Computed values

DFT-PBE run on orthorhombic ordered Hf₀.₇₅Zr₀.₂₅O₂ (Pmm2), In substitutional on Hf (In_Hf) (site 1 of 2), 1 in every 6 substituted finished: net magnetic moment of the simulation cell (spin only) = 0.933 μ_B, highest spin magnetic moment among all atomic sites = 0.116 μ_B
DFT-PBE run on rhombohedral ordered In₀.₅Al₀.₅Te (R3̄m), neutral antisite Al on the Te sublattice (Al_Te), 28 atoms per supercell finished: DOS near E_F (about ±0.4 eV) = 0.248 states/eV per atom
PBE+D3(BJ) run on InTe (R3m), sheet, 3 layers (remark: doubtful) finished: ionisation energy = 4.89 eV
DFT-PBE run on orthorhombic Hf₂SiGeO₈ (C222) finished: ρ_calc = 6.730 g cm⁻³, mean nearest-neighbor separation = 1.878 Å, length of lattice vector a = 5.377 Å, b-axis lattice constant = 9.989 Å, unit cell dimension c = 5.381 Å, mean Ge–neighbor distance (6 nearest neighbors) = 1.948 Å
DFT-PBEsol run on cubic MnCoAlSi (F4̄3m) (remark: doubtful) finished: DOS near E_F (about ±0.2 eV) = 0.725 states/eV per atom
PET-MAD-S 1.6 (machine-learned potential) run on tetragonal Ga₂NAs (P4̄m2), neutral vacancy on the N sublattice (V_N), relative to the pure elements, supercell of 32 atoms finished: defect formation enthalpy ΔH_f = 1.44 eV
PBE+D3(BJ) run on orthorhombic SnSSe (Imma), (110) face, 5.3-Å-thick slab finished: EA = 4.61 eV
AM05 run on rhombohedral ordered AlP₀.₅As₀.₅ (R3m) finished: average electron effective mass = 0.32 m_0